First-principles data

* monoclinic HfO2 in P21/c, N on O's site: r²SCAN metastable charge-state transition level (4+/3+) referenced to the VBM 0.51 eV, metastable charge-state transition level (3+/2+) referenced to the VBM 0.35 eV, metastable charge-state transition level (2+/+) referenced to the VBM 1.09 eV, metastable charge-state transition level (+/0) referenced to the VBM 0.80 eV, metastable charge-state transition level (0/-) referenced to the VBM 0.89 eV
* monoclinic ZrO2 in P21/c, Nb on Zr's site next to a vacancy of Zr: HSE (remark: the host may rearrange around Nb_Zr–v_Zr(0)) metastable charge-state transition level (0/-) referenced to the VBM 2.14 eV, metastable charge-state transition level (0/-) under the CBM 3.06 eV
* β-Ga₂O₃, (N_{O} + N_{O}) complex: r²SCAN metastable charge-state transition level (2+/+) referenced to the VBM 1.50 eV, metastable charge-state transition level (+/0) referenced to the VBM 0.47 eV, metastable charge-state transition level (-/2-) referenced to the VBM 2.34 eV
* monoclinic ordered Hf₀.₅Zr₀.₅O₂ in Pc, (Hᵢ + Mg_{Hf}) complex, an ordered alloy: HSE metastable charge-state transition level (0/-) referenced to the VBM 0.87 eV, metastable charge-state transition level (0/-) under the CBM 4.71 eV, metastable charge-state transition level (2-/3-) referenced to the VBM 3.28 eV, metastable charge-state transition level (2-/3-) under the CBM 2.31 eV
* corundum (Al₂O₃), (Zr_{Al} + C_{Al}) complex: r²SCAN (remark: C_Al–Zr_Al(0) has rearranged away from the named sites) metastable charge-state transition level (+/0) referenced to the VBM 3.30 eV, metastable charge-state transition level (0/-) referenced to the VBM 5.13 eV